Calculated properties

With DFT-LDA, we obtain for a (010)-oriented surface of orthorhombic SiSn [Amm2] (12.7 Å film, hydrogen-capped) an electron affinity of 3.65 eV. With r²SCAN+D3(BJ), we obtain for a Mg(Tl) center (next to 3 Te and 1 Tl) in trigonal Ga2Tl2Se3Te [P3m1] (12.5% Mg) (remark: doubtful) a net spin moment of the cell of 0.333 μB and a largest spin moment on one atom of 0.045 μB.